Simulation summary

[r²SCAN+rVV10] wurtzite Al0.83Sc0.17N with Y on 12.5% of the cation sites, stress-free, one quasi-random Al34Sc8Y6N48 cell, uniform polarization reversal through the layered hexagonal structure: ½ΔP on switching, c-axis component = 110.5 μC cm⁻², mean anion shift relative to the cation sublattice = 1.079 Å, average effective charge carried by an anion during switching = -3.00 e
[ωB97M-V//r²SCAN+rVV10] Mo(CO)6 on 4H-SiC(0001) terminated by one OH group per surface Si atom, associative (non-dissociative) adsorption at 1.02 nm⁻² (remark: not checked against measurements; an idealized termination): E_ads (negative for stable adsorption) = -0.45 eV
[HSE06//r²SCAN+rVV10] initially bare α-Al2O3(0001), after adsorbing 5.1 HBr per nm², reaction HBr(g) → HBr(surface, split or whole), 1.37 nm² cell (remark: not checked against measurements): avg. reaction energy, zero to current coverage = -1.82 eV, ΔE_r averaged over the coverage interval starting at 2.9 nm⁻² and ending at this coverage = -1.66 eV
[r²SCAN] an extra W atom in amorphous Ru70Ta30, relaxed from the largest voids, mean over sites (remark: a learned potential made the glass): W Bader charge in the transition state for the lowest-barrier migration hop = 0.52 e, volume assigned to tungsten by Bader partitioning at the transition state of the lowest-activation-energy hop = 15.4 Å³, W magnetic moment at the saddle point of the easiest hop = 0.0 μB, shortest interatomic distance to W at the saddle point of the minimum-barrier jump = 2.46 Å